Calculated properties

## tetragonal Nb2Rh2InSb (space group I-42d), negative charge carriers (e⁻)
r²SCAN with spin–orbit coupling results
remark: The undoped crystal's own electrons and holes change the coefficient by 10 μV/K or more up to 10¹⁸ per cm³ at 600 K and up to 10¹⁹ at 900 K, and the second set's often at heavier doping and lower temperature too. Those values hang on the gap, and on giving electrons and holes the same relaxation time. HSE06 gives these bands a gap of 0.82 eV
Seebeck coefficient (1e+18 cm⁻³ doping, 300 K): -434 μV K⁻¹
Seebeck coefficient (1e+19 cm⁻³ doping, 300 K): -249 μV K⁻¹
Seebeck coefficient (1e+20 cm⁻³ doping, 300 K): -102 μV K⁻¹
Seebeck coefficient (1e+21 cm⁻³ doping, 300 K): -22 μV K⁻¹

## cubic InGa7As8 (space group F-43m), Ga 2p3/2 core level
HSE results
EB measured from E_VBM: 1113.74 eV